Calculated properties

[HSE06] Pca21-phase ZrO₂ doped with 6.25% Gd and 6.25% Ga (cation-site basis) and containing 3.12% compensating O vacancies (O-site basis), zero stress, single Zr₂₈Gd₂Ga₂O₆₂ SQS, single domain, axis 1 ∥ long axis, axis 3 ∥ P (fluorite reference) (remark: not checked against measurements; functionals disagree widely): e33 piezoelectric coefficient = 0.33 C/m²
[PBEsol ΔSCF on r²SCAN+rVV10 geometries] bare Si(100) in the p(2×2) buckled-dimer reconstruction, C atom (in C8H24N4Ta; bonded to 3 H and N; one of 8 alike) of reacted Ta(NMe2)5 (split into C6H18N3Ta (on Si) and 2 × C2H6N (on Si)), adsorbed at a surface density of 0.85 × 10¹⁴ per cm² (remark: not checked against measurements; other products may be lower): core-level C 1s binding-energy shift (relative to C bonded to 3 H and N in gaseous Ta(NMe2)5) = 0.61 eV
[B3LYP-D4/C-PCM] the intermediate in the aqueous cleavage of the Ga-P bond of Ga(OH)2(H2O)-PH2 (a cluster model of GaP) by OH⁻, 3 further explicit waters, etchant at 1 mol/L, hydrolysis; at this point: with the bond broken and no new group other than water on the metal: d(Ga–P) for the bond to the leaving group = 4.095 Å
[r2SCAN] amorphous In-Ga-Zn oxide (In:Ga:Zn = 2:1:2), O atom (bonded to 2 In, 1 Ga and 1 Zn; 2.66 Å from the defect) at interstitial H (charge -1; as H on metal; nearest metals Ga at 1.7 Å, Ga at 1.8 Å, In at 2.7 Å, Zn at 3.0 Å and Ga at 3.3 Å) (remark: such values missed their lab check; a learned potential made the glass; usually not the lowest form at this charge): ¹⁷O quadrupolar coupling constant C_Q = -2.53 MHz, η_Q = 0.27
[optB88-vdW//rev-vdW-DF2] AlH₃F* dissociation to AlH₃* + F* at the (110) surface of tungsten (remark: this method puts whole depositions too far uphill): ΔE_rxn (species adsorbed separately) = 0.95 eV
[RPBE//rev-vdW-DF2] the reaction cyclo[C(CCO)CCHCHCH]* → cyclo[C(C)CCHCHCH]* + CO* on Rh(211) (remark: not checked against measurements): ΔE_rxn (species adsorbed separately) = -0.91 eV
[B3LYP-D4/C-PCM] the intermediate in the aqueous cleavage of the Si-O bond of Si(CH3)(OH)2-OSiH3 (a cluster model of a low-k organosilicate) by HF2⁻ with NH4⁺, 3 further explicit waters, etchant at 1 mol/L, its parts already together, associative path; at this point: adduct: d(Si–O) for the bond to the leaving group = 1.822 Å, Si–F distance to the incoming group = 1.736 Å, ∠(new bond, bond to LG) = 171 °
[optB88-vdW//rev-vdW-DF2] PF₃ adsorbed on (112)-oriented, Si-terminated tetragonal MoSi₂ after predeposition of 15.7 Si atoms per nm², supercell area of 1.65 nm² (remark: the same calculation in rev-vdW-DF2 missed its lab check on clean surfaces; the search may have missed a lower arrangement of the layer; the layer is metastable; the clean surface's cell may differ in width): weakening of adsorption relative to the clean surface (positive if weaker) = -0.15 eV
[transition-state theory with Eckart tunneling on ωB97M-V//ωB97X-D3(BJ)] insertion reaction ZrF₄ + SiH₂ → Zr(SiH₂F)F₃ in the gas phase (remark: this method missed its lab check on rates; in ωB97M-V at 300 °C it's limited by collisions, so only an upper bound; overstated, as the saddle lies below the reactants; may be far slower at low pressure): base-10 logarithm of the limiting high-pressure rate constant k_∞ in cm³ molecule⁻¹ s⁻¹ at 100 °C = -9.4, base-10 logarithm of the limiting high-pressure rate constant k_∞ in cm³ molecule⁻¹ s⁻¹ at 200 °C = -9.3, base-10 logarithm of the limiting high-pressure rate constant k_∞ in cm³ molecule⁻¹ s⁻¹ at 300 °C = -9.3, base-10 logarithm of the limiting high-pressure rate constant k_∞ in cm³ molecule⁻¹ s⁻¹ at 400 °C = -9.2
[r²SCAN+rVV10 on rescaled PBEsol geometries] hexagonal Ru in P6₃/mmc, no. 194, [12̄10] step (for a miscut toward (101̄0)) on the (101̄1) surface, single-height step modelled by the stepped (202̄1) surface without reconstruction, terraces 8.5 Å across ending in two closely spaced planes, edge termination most favoured by PBEsol, whose most undercoordinated atom is 8-coordinate Ru (remark: such dipoles came out smaller than the few measured ones): step dipole per period along the edge (positive values lower the work function) = 0.064 D
[HSE06] Al_Ti in a stack of (010)-oriented m-HfO₂ between (001)-oriented TiN electrodes with an O excess of 7.5 nm⁻², in the interfacial atomic layer of the electrode at interface 1, 5 N and 1 O nearest neighbours, areal density 9.4×10¹³ cm⁻² (remark: one site in one model): net Bader charge of the Al atom = 2.52 e
[scalar-relativistic LDA] pair of neutral C and Ga atoms in vacuum, lowest-energy state found, classical scattering from the repulsive branch, as a function of c.m. collision energy (remark: not checked against measurements): momentum transfer cross-section σ_mt at a collision energy of 100 eV = 2.08 Å², momentum transfer cross-section σ_mt at a collision energy of 300 eV = 1.15 Å², momentum transfer cross-section σ_mt at a collision energy of 1000 eV = 0.544 Å², momentum transfer cross-section σ_mt at a collision energy of 3000 eV = 0.226 Å²
[scalar-relativistic r²SCAN] pair of neutral Se and Pt atoms in vacuum, different orbitals for different spins, lowest state found: 2M_S at R = 0.4 Å = 0.00, 2M_S at R = 0.45 Å = 0.00, 2M_S at R = 0.5 Å = 0.00, 2M_S at R = 0.6 Å = 0.00, 2M_S at R = 0.7 Å = 0.00, 2M_S at R = 0.8 Å = 0.00
[HSE06] theta-Al₂O₃, nearest-neighbor V_Al–V_O pair, charge +1, spin 1, on the Al site with 4 O at a mean 1.77 Å and the O site with 3 Al at a mean 1.83 Å, about C1 symmetry, nucleus: O with 4 Al at 1.80 to 2.03 Å, 2.63 Å from the atom with the most spin: a_iso(¹⁷O) = -3.36 MHz, anisotropic ¹⁷O hyperfine coupling constant b (A∥ = a + 2b) = -2.74 MHz, nuclear quadrupole coupling constant of ¹⁷O = -0.94 MHz, quadrupolar asymmetry parameter η_Q = 0.64, Voronoi atomic spin population ρ = 0.028 electrons, site-projected net spin of s character (PAW sphere) = 0.001 electrons
[LAK on r²SCAN geometries] In-Ga-O in the amorphous phase (In:Ga at. ratio 1:2), O atom (bonded to 3 In and 1 Ga; 2.83 Å from the defect) at interstitial H (charge +1; as a hydroxyl; nearest metals Ga at 2.4 Å, In at 2.5 Å, Ga at 2.6 Å, In at 2.7 Å and Ga at 2.8 Å) (remark: such values missed their lab check; a learned potential made the glass): ¹⁷O quadrupolar coupling constant C_Q = 2.85 MHz
[B3LYP-D4/C-PCM] second transition state in the aqueous cleavage of the Si-O bond of Si(OH)3-OB(OH)3⁻ (a cluster model of borosilicate glass) by HF2⁻, 3 further explicit waters, etchant at 1 mol/L, associative path; at this point: Si-O breaks and 2 H transfers (remark: continuum solvation is poor at so high a charge): d(Si–O) for the bond to the leaving group = 1.872 Å, absolute value of the imaginary frequency = 926 cm^-1
[PBEsol + defect scattering theory] CoSi in P213, off-center C on Co's site (remark: not checked against measurements; only the initial slope, as a whole at.% may add far less; may not be converged with the cell's size): residual resistivity per atomic percent in the dilute limit = 1580 μΩ cm per at.%
[PBE0-D3(BJ)/SMD//B3LYP-D4] the aqueous cleavage of the Si-O bond of Si(OH)2F-OSi(OH)3 (a cluster model of SiO2) by OH⁻, 3 further explicit waters, etchant at 1 mol/L, associative path (remark: this method missed its lab check): free energy of activation ΔG_act (25 °C, max. rise from reactants or any prior minimum) = 44.8 kJ/mol, log₁₀(k_TST/s⁻¹) per bond (25 °C, [etchant] = 1 M) = 4.9
[r²SCAN+rVV10] wurtzite GaN alloyed with Mg and Zr at 16.7% and 16.7% of the cation sites, respectively, (0001) thin film under +2% biaxial strain, one quasirandom Ga₃₂Mg₈Zr₈N₄₈ supercell (remark: not checked against measurements): open-circuit longitudinal sound velocity along the c axis = 6.85 km/s
[r2SCAN] monoclinic ZnGaInO₄ in P2/m, no. 10, Co_Ga defect, cation-ordered structure, total magnetic moment 4 μB for q = 0 and 3 μB for q = -1: configuration coordinate displacement ΔQ for the 0/-1 transition = 2.25 amu^½ Å, max. atomic displacement, 0/-1 = 0.15 Å
[PBE0-D3(BJ)//ωB97X-D3(BJ)] gas-phase dissociative ionization e⁻ + HfMe(OMe) → Hf(OMe)⁺ + CH3 + 2 e⁻ (remark: not checked against measurements): thermochemical threshold E_th(0 K) = 8.99 eV
[ωB97X-D3(BJ)] gaseous ZnEt2(OMe2)⁺, doublet, cation of: (dimethyl ether)diethylzinc: zero-point vibrational energy = 5.717 eV
[r²SCAN+rVV10] SF6 adsorbed on fluorinated β-Ga2O3(010), with 2.9 terminal F and 8.7 bridging F per nm², coverage 0.73 per nm², intact (remark: the surface is metastable, as it has a lower form): length of the shortest adsorbate-to-surface F-Ga bond = 2.48 Å, largest change in S-F bond length on adsorption = 0.048 Å
[HSE06 on r²SCAN geometries] amorphous In-Ga-Zn-O (In:Ga:Zn = 4:1:1), In atom (neighbours O at 2.10, 2.14, 2.18, 2.21 and 2.23 Å; H at 2.05 Å; nearest metal In at 3.21 Å; 2.05 Å from the defect) at an O vacancy holding two H (charge +2; as one H on metal and a hydroxyl; the missing O was bonded to 3 In and 1 Ga; nearest metals In at 2.2 Å, In at 2.2 Å, In at 2.3 Å, Ga at 2.4 Å and In at 3.1 Å) (remark: such values missed their lab check, which had only other elements; a learned potential made the glass): ¹¹⁵In quadrupolar coupling constant C_Q = -117 MHz, η_Q = 0.76
[RPBE] substitutional Zr at the Ni site of the Σ5 (210)[001] symmetric tilt grain boundary in CsCl-type NiAl, 1 solute atom per 0.73 nm² (remark: not checked against measurements; a lower, rearranged form isn't counted): E_seg,min (from a substitutional site in bulk NiAl, negative if bound) = -1.35 eV
[r²SCAN ΔSCF on r²SCAN+rVV10 geometries] silanol-terminated SiO₂ (α-cristobalite, (101) face) with 4.9 single ≡Si–OH sites per nm², C atom (in C9H22N3, which has no bond to the surface; bonded to 3 H and N; one of 2 alike) of reacted N,N'-diisopropyl-N'',N''-dimethylguanidine (turned into C9H22N3 (with H from the slab, with no bond to the surface)), adsorbed at a surface density of 0.61 × 10¹⁴ per cm² (remark: not checked against measurements; other products may be lower): core-level C 1s binding-energy shift (relative to C bonded to 3 H and N in gaseous Hguan) = 0.39 eV, initial-state part of the C 1s shift (relative to C bonded to 3 H and N in gaseous Hguan) = 1.13 eV, final-state (screening) part of the C 1s shift (relative to C bonded to 3 H and N in gaseous Hguan) = -0.74 eV
[r²SCAN+rVV10] amorphous organosilicate dielectric (SiCOH) with a CH₂ bridge fraction of 0.25 (model composition Si₃₂C₁₆O₄₈H₃₂), one CO molecule, energetically preferred site in one glass model, centered 2.76 Å from the nearest atom of the unperturbed network, closest approach O–H at 2.49 Å (remark: not checked against measurements; the glass is a bond-switching model): incorporation energy relative to the isolated gas species (negative if bound) = -0.30 eV, E_sol(with ZPE) − E_sol(without ZPE) = 0.03 eV
[RPBE-D3//r²SCAN+rVV10] HCl adsorbed on bare Si0.5Ge0.5(100), with buckled dimers (p(2×2)), coverage 0.82 per nm², reacted: split into Cl (on Si) and H (on Ge), 1 Cl-H bond opened (remark: the same calculation in r2SCAN+rVV10 missed its lab check; one random arrangement of the alloy; other products may be lower): reaction energy for chemisorption from the gas, with reaction at the surface (negative = exothermic) = -1.98 eV
[LDA] wurtzite GaN alloyed with Ca and Si at 8.33% and 8.33% of the cation sites, respectively, stress-free, Ga₄₀Ca₄Si₄N₄₈ SQS supercell, one configuration (remark: not checked against measurements): cell parameter a = 3.176 Å, unit-cell edge c = 5.173 Å
[HSE06] tetragonal Mo₅Si₃ (remark: not checked against measurements): Fermi surface area (both spin channels included) = 17.7 Å⁻², mean Fermi velocity v_F = 4.57 ×10⁵ m/s, density of states at the Fermi level = 0.367 states/(eV atom)
[r2SCAN] amorphous In-Ga-Zn-O (In:Ga:Zn = 4:2:3), O atom (bonded to 1 In, 1 Ga and 1 Zn; 2.97 Å from the defect) at interstitial H (charge -1; as H on metal; nearest metals In at 1.9 Å, In at 2.1 Å, In at 3.0 Å, Zn at 3.3 Å and Ga at 3.6 Å) (remark: not checked against measurements; a learned potential made the glass; usually not the lowest form at this charge; without the cell's charged background, about 0.2 eV higher per unit of positive charge; with the core hole its sign may differ): O 1s binding energy shift in the initial-state approximation, relative to the O mean in the pristine film = -0.11 eV, O 1s binding energy shift without final-state effects, relative to the same atom in the absence of the defect = -0.03 eV
[PBE0-D3(BJ)] gas-phase reaction Ti(OMe)4(PH3) → Ti(OMe)4 + PH3 (remark: not checked against measurements; a ligand is only loosely held): reaction enthalpy for bond cleavage at 298 K = 11.0 kJ/mol, entropy change of the reaction at 298 K and 1 bar = 109 J/(mol K)